First-principles data

## TaPt2Pd (Pmmn, No. 59)
PBEsol results
volume: 15.2 Å³/atom

## phenacite-type trigermanium tetranitride, Ni substitutional on Ge, 1 out of 18
r²SCAN results
net spin moment of the cell: 4 μB
largest spin moment on one atom: 1.851 μB

## orthorhombic divanadium pentoxide (Pmmn, No. 59), (100) facet, 3.5 Å slab
PET-OMAD-S (machine-learned potential) results
surface energy: 0.45 J/m2

## YCoAl2 (Cmcm, No. 63)
SOGGA results
density of states within about 0.2 eV of the Fermi level: 0.779 states/eV per atom

## Sc3PtGa2Al3 (P-62m, No. 189), (10-10) facet, 11.5 Å slab
v2-sregTM results
work function: 3.76 eV

## Nb5Si3 (Fmmm), Ir substituting for Nb (site 1 of 3), 1 in 20
HSE06 results
density of states within about 0.4 eV of the Fermi level: 0.354 states/eV per atom

## IrCo (R-3m, No. 166), (10-11) facet, 6.8 Å slab
HSE06 results
remark: doubtful: the cells may be in different spin or electronic states, so their differences needn't come from the stated change
work function: 4.80 eV

## Ni5Si, (010) film, about 11 Å thick, with Co for the outermost Ni
HSE06 results
magnetic moment: 0.86 μB/atom

## Ti2RhC (R-3m)
SevenNet-0 (machine-learned potential) results
bulk modulus: 176 GPa

## BeGeN2 (Pna21, No. 33), (010) facet, 8.9 Å slab
PBEsol results
surface energy: 2.08 J/m2

## La3SnSb2 (Immm, No. 71)
HSE12s results
theoretical band gap: 0.00 eV

## FeC6N6H8O2 (C2/m, No. 12)
r²SCAN results
largest spin moment on one atom: 3.674 μB

## Ta3Al (Cmcm, No. 63), (001) facet, 9.3 Å slab
LDA results
density of states within about 0.2 eV of the Fermi level: 0.843 states/eV per atom

## cubic rhenium(VI) oxide, Se substitutional on O, 1 out of 24
HSE06 results
density of states within about 0.4 eV of the Fermi level: 0.229 states/eV per atom

## MgY2Pt3Ge4 (P-4m2, No. 115), neutral Y vacancy defect, 30-site supercell, all Δμ = 0 relative to the elemental phases
PET-MAD-S 1.6 (machine-learned potential) results
formation energy: 4.23 eV

## FeAl2B2 (P4/mbm, No. 127)
PBEsol results
lattice constant a: 5.490 Å
lattice constant c: 3.135 Å

## CaF2-type platinum dialuminide, As substitutional on Pt, 1 out of 16
r²SCAN results
remark: doubtful
substitution energy: 1.50 eV

## LaAl3Si (I4mm, No. 107), neutral La vacancy defect, 25-site supercell, all Δμ = 0 relative to the elemental phases
HSE06 results
remark: doubtful: it includes the strain energy of another functional's geometry
formation energy: 3.31 eV

## Mo3VS6Se2 (P3m1, No. 156), neutral S vacancy defect (site 3 of 6), 36-site supercell, all Δμ = 0 relative to the elemental phases
rVV10 results
formation energy: 3.12 eV

## CdSnAsSb (Cc, No. 9), (010) facet, 13.4 Å slab
r²SCAN results
ionization potential: 4.97 eV

## Ti2V3Mo2 (C2/m, No. 12)
r2SCAN+SOC results
density of states within about 0.4 eV of the Fermi level: 1.320 states/eV per atom

## Ga3AlAsSb3 (P1, No. 1), neutral Sb vacancy defect (site 2 of 3), 32-site supercell, all Δμ = 0 relative to the elemental phases
PET-OMat-S (machine-learned potential) results
formation energy: 2.61 eV

## Pd3CuZn (Cmcm, No. 63), (110) facet, 7.9 Å slab
HSE06 results
theoretical band gap: 0.00 eV

## CoPt2Cu2 (R3m, No. 160)
MACE-MPA-0 (machine-learned potential) results
bulk modulus: 191 GPa